chalcopyrite CuGaTe2 (I-42d), Pt substituting for Cu, 1 in 8 by SevenNet-0 (machine-learned potential) → substitution energy -0.12 eV